DFT results

compound, case, method, remark, most stable defect charge state with the Fermi energy at the amorphous In₃GaZn₂O₈ valence-band edge [e], "equilibrium defect charge in the n-type limit, EF = EC of amorphous In₃GaZn₂O₈ [e]"
interstitial indium near the interface between amorphous HfO₂ and the underlying amorphous In₃GaZn₂O₈, "0.7 Å into amorphous In₃GaZn₂O₈ from interface 1, bonded to 5 O at charge +3 and to 1 Hf + 3 O + 1 Zn at charge +1", HISS, one site in one model; shallow levels aren't counted, 3, 1